Simulation summary

Q: What does a mean-field microkinetic model on RPBE//rev-vdW-DF2 (worse than guessing on published processes) give for thermal ALD of Mo on Mo(110) from Mo(C6H6)(CO)3, then CH3CH(CH3)OH (doses: 10 Pa for 2 s then 100 Pa for 10 s, with 5 s purges) (remark: this model missed its lab check; the model has no sink for the precursor's carbon, so any that stays limits growth; self-limited growth, with solid Mo2C favoured)?
A: The net per-cycle Mo growth at 100 °C is 0.95 atoms/nm².